DFT results

SnVO(PO4) [P-1] was studied in r2SCAN+U, where its volume equals 13 Å³/atom.
Within r2SCAN+rVV10, BaCu₆As₂ [P4/mmm] is found to have a net magnetic moment μ of 0.0 Bohr magnetons per atom.
tau-MnAl [P4/mmm] was studied in DFT-r2SCAN, where its formation energy from the elements equals -0.3 eV per atom. Experimentally, MnAl (phase not stated) has a formation enthalpy of -43.4 kJ/mol.
MoMn₂B₄ [Immm] was studied in r2SCAN+DMFT at 600 K with a fixed double counting, where its DMFT magnetic-ion character of the band-edge states (lesser of the two edge values, 0 if there is no gap or a broad band defines it) equals 0.00 %.